DFT results

r²SCAN gives Cu hopping between interstitial positions in NiSi2 (No. 225) a Bader charge of Cu (at the transition state) of -0.17 e, a magnetic moment of Cu (at the transition state) of 0 μB, a relaxation volume (at the transition state) of 14.7 Å³, a shortest Cu-Si distance (at the transition state) of 2.23 Å and a shortest Cu-Ni distance (at the transition state) of 2.38 Å.
r²SCAN predicts that Cu hopping between interstitial positions in Ni3Si (No. 221) has a Bader charge of Cu (at the transition state) of -0.52 e, a magnetic moment of Cu (at the transition state) of 0 μB, a relaxation volume (at the transition state) of 20.4 Å³, a shortest Cu-Ni distance (at the transition state) of 2.11 Å and a shortest Cu-Si distance (at the transition state) of 2.17 Å.